RPBE run on Hf (hafnium) (P63/mmc), (0001)[2-1-10] shear loading, all other σij = 0 (remark: the same calculation in r2SCAN missed its lab check) finished: τ_ideal (true shear stress, first peak) = 5.92 GPa
HSE06 on r2SCAN geometries run on a-In–Ga–Zn–O with cation ratio In:Ga:Zn = 3:1:1, O atom (bonded to 3 In; 3.56 Å from the defect) at an O vacancy holding one H (charge -1; as H on metal; the missing O was bonded to 3 In and 1 Ga; nearest metals Ga at 1.6 Å, In at 1.8 Å, In at 2.3 Å, In at 2.7 Å and In at 3.4 Å) (remark: such values missed their lab check; a learned potential made the glass; metals trap two of the electrons, and in HSE06 such forms are almost never as stable as charge +1) finished: ¹⁷O quadrupole coupling constant (C_Q) = 5.02 MHz
r2SCAN+rVV10 run on one Ti atom on free-standing pristine monolayer 1H-MoS2, at 6% biaxial tension (remark: this method missed its lab check; may not be converged; the highest hop lies on one face, not in the crossing) finished: ETS (through-sheet penetration, free atom = 0) = -3.18 eV, ΔETS for passing through the sheet (ref. bulk Ti) = 1.69 eV
harmonic transition-state theory on RPBE//rev-vdW-DF2 run on dissociation of AlI3* into AlI2* and I* on the Al-terminated Al3Ti(110) surface precovered with 17.1 Al atoms/nm², 1.4 nm² of surface per periodic cell (remark: may be too fast, as any rise to the separated fragments isn't counted) finished: log10 of the reactive sticking coefficient at 300 °C = -0.4